DFT results

| Compound | System | Theory | Remark | log10(r_net / s⁻¹) per site at 150 °C, competing reactions neglected | log10(r_net / s⁻¹) per site at 250 °C, competing reactions neglected | log10(r_net / s⁻¹) per site at 350 °C, competing reactions neglected |
|---|---|---|---|---|---|---|
| methylated amorphous SiO2 with 2.8 × 10¹⁴ Si-CH3/cm² and 1.4 × 10¹⁴ OH/cm² (SiOCH model) | reaction O-H* + Ru(EtCp)(dmpd) → O-Ru(EtCp)* + Hdmpd (Ru(EtCp)(dmpd) = (2,4-dimethylpentadienyl)(ethylcyclopentadienyl)ruthenium) at a full inhibitor layer of butylphosphonic acid (bound by BuPO3H2 + OH* → PC4H10O3* + H2O; 0.7 per nm²), 1.45 nm² supercell, gas pressure 10 Pa | transition-state theory on optB88-vdW//r2SCAN+rVV10 | not checked against measurements; from a constrained structure, not a true saddle; one patch of a glass that a learned potential made; the slab may have a lower form; the top may be a constrained point on the way into the layer; with estimated vibrations | -14.0 | -11.6 | -9.9 |